{"compound": "SnZrO3", "space_group": "R3m, rhombohedral", "system": "-1% biaxial strain in the (0001) plane", "method": "r²SCAN", "wavenumber of the lowest-lying optical phonon at the Brillouin zone centre (negative if imaginary) [cm⁻¹]": 152.4, "mean electronic dielectric constant ε∞": 5.317, "n∞ (orientational average)": 2.306, "birefringence Δn (ne − no)": -0.103}
{"compound": "Bi2Te3", "space_group": "R-3m", "system": "-0.75% biaxial strain in the (0001) plane", "method": "MS2", "CBM effective mass [m₀]": 0.09, "observed": "unstrained Bi2Te3 (tetradymite, R-3m): electron mass 0.58 m_e (density-of-states)"}